Calculated properties

PBEsol gives Ti₃HfO₈ in Cmmm a unit-cell parameter a of 6.565 Å, a unit-cell parameter b of 6.606 Å and a c-axis length of 6.041 Å.
PBEsol gives Al₅Co₄Ti₃ in Pm a unit-cell parameter a of 5.407 Å, a unit-cell parameter b of 3.619 Å, a c-axis length of 8.533 Å, a density ρ of 5.388 g/cm³, a nearest-neighbor distance averaged over all atoms of 2.513 Å and a cell angle beta (conventional cell) of 108.4 degrees.
PBEsol gives a sheet of SnSSe a unit-cell parameter a of 3.725 Å and a thickness excluding van der Waals radii of 3.062 Å.
PBEsol gives a Ta-for-W substitution (TaW) in Mo₃WC₄ in Imm2 (site fraction 1/4) a unit-cell parameter a of 2.899 Å, a unit-cell parameter b of 11.26 Å, a c-axis length of 5.021 Å, an average of the 6 shortest interatomic distances from the doping site of 2.217 Å and a change in average atomic volume of 0.559 %.
PBEsol predicts that Sn₃GeSi₂N₈ in Pm has a unit-cell parameter a of 8.100 Å, a unit-cell parameter b of 3.170 Å and a c-axis length of 8.328 Å.
PBE gives a Sn-for-In substitution (SnIn) in CuPt-type AlInP₂ (site fraction 1/7) a unit-cell parameter a of 4.037 Å, a c-axis length of 20.08 Å, an average of the 4 shortest interatomic distances from the doping site of 2.576 Å and a change in average atomic volume of 0.325 %.
PBE gives a N-for-O substitution (NO) (site 3 of 4) in Ge₃SiO₈ in P2/m (6.25% N doping) a unit-cell parameter a of 4.437 Å, a unit-cell parameter b of 2.860 Å, a c-axis length of 8.891 Å, an average of the 3 shortest interatomic distances from the doping site of 1.892 Å and a change in average atomic volume of 0.924 %.
r2SCAN predicts that zinc-blende cuprous bromide has a unit-cell parameter a of 5.657 Å. In experiments on it, a = 5.69 Å (γ, 298 K).